Compound	Space group	Functional	Remark	Result
RbCaSb	P4/nmm	HSE06	-	calculated direct band gap 2.39 eV
GeSi2N4	R-3m	r2SCAN	-	calculated direct band gap 3.34 eV
MgAl2Se4	Pnma	HSE06	-	calculated direct band gap 3.13 eV; calculated energy gap including spin-orbit interaction 3.01 eV
MnFeF6	P21/c	r2SCAN+U	-	calculated direct band gap 1.62 eV
Nb2VO5	P21/c	r2SCAN+U	-	calculated direct band gap 0.21 eV
Rb2PbCl6 (rubidium hexachloroplumbate)	Fm-3m	HSEsol	-	calculated direct band gap 2.57 eV; calculated energy gap including spin-orbit interaction 2.57 eV; calculated density 3.67 g/cm³; signed distance to the hull of all other phases (positive above) -42 meV/atom
β-Co2As2O7	C2/m	r2SCAN+U	-	calculated direct band gap 2.94 eV
YScF6	P21/m	r2SCAN	-	calculated direct band gap 6.62 eV
NaLuGe	Pnma	HSE06	-	calculated direct band gap 1.34 eV; calculated energy gap including spin-orbit interaction 1.19 eV
MgGa2TiO6	P63mc	r2SCAN	-	calculated direct band gap 3.97 eV
TaSiO4	P21	r2SCAN	-	calculated direct band gap 1.43 eV
NdTiTe3	Cmcm	HSE06+D3	4f levels left out	calculated direct band gap 0.60 eV
RbFeO2 (rubidium ferrite)	P6322	r2SCAN+U	-	calculated direct band gap 3.66 eV
CaFeRuO4	P21/c	r2SCAN+U	-	calculated direct band gap 0.38 eV
MnGeTeO6	P-31c	r2SCAN+U+rVV10	-	calculated direct band gap 2.26 eV
Y2NiSnSe6	P21/c	r2SCAN	-	calculated direct band gap 0.66 eV